DFT results

r2SCAN run on AlLiTe₂ (No. 122) finished: lowest optical-branch frequency at the BZ center (negative for an imaginary mode) = 54.53 cm-1, mean high-frequency relative permittivity = 5.559, zero-frequency electronic refractive index (directional average) = 2.358, optical birefringence (extraordinary minus ordinary) = 0.059
r2SCAN run on AgHg₂InSe₃Te (No. 8) finished: cell volume per atom = 30 Å³/atom
PBEsol run on SnTe₄Zn₂ (No. 82) finished: second-order elastic constant C33 = 48.29 GPa, second-order elastic constant C44 = 24.59 GPa, VRH Poisson's ratio = 0.258, longitudinal sound speed in the polycrystalline material = 3.150 km/s, polycrystalline shear wave velocity = 1.800 km/s, elastic-constant Debye temperature T_D = 189.9 K
MACE-MPA-0 (machine-learned potential) run on Pb₃Se₃SnTe (No. 160) (remark: without LO-TO splitting) finished: highest Γ-point phonon frequency = 143 cm-1
PET-OMAD-S (machine-learned potential) run on Pb3CdSeTe3 (Amm2) finished: G_H = 13.28 GPa, aggregate Young's modulus Y (VRH) = 34.09 GPa, VRH Poisson's ratio = 0.283, longitudinal sound speed in the polycrystalline material = 2.358 km/s, polycrystalline shear wave velocity = 1.296 km/s, elastic-constant Debye temperature T_D = 136.4 K
HSE06 run on Fe₂Pt (No. 65), fixed Fe₂Co cell finished: DOS near E_F (about ±0.2 eV) = 0.307 states/eV per atom, DOS spin polarization near E_F = -30.72 %, maximum local spin moment = 3.251 Bohr magnetons
PBEsol run on CuF₂O₂Pb₂ (No. 139) finished: ΔH_f = -1.4 eV atom⁻¹
HSE06 run on Ag₂I₄Sr (No. 12) finished: calculated E_g^dir = 3.563 eV, orientationally averaged effective hole mass (harmonic average) = 0.788 mₑ
r2SCAN run on CoIr5 (P4/mmm) finished: net magnetic moment μ = 0.3 μ_B/atom
PBEsol run on antifluorite K₂S, [111] axis strained uniaxially by +1% finished: lowest optical-branch frequency at the BZ center (negative for an imaginary mode) = 125.9 cm-1, average κ_L at 300 K = 3.557 W/(m K), lattice contribution to the thermal conductivity normal to the c axis at 300 K = 3.600 W/(m K), c-axis κ_lat at 300 K = 3.470 W/(m K), direction-averaged lattice contribution to the thermal conductivity at 300 K with every element isotopically pure = 3.581 W/(m K)
SOGGA11 run on Pb3CdSe4 (R-3m) finished: ΔH_f = -0.5 eV atom⁻¹
optPBE-vdW run on AuCa₂In₄Ni (No. 38) finished: calculated band gap = 0.0 eV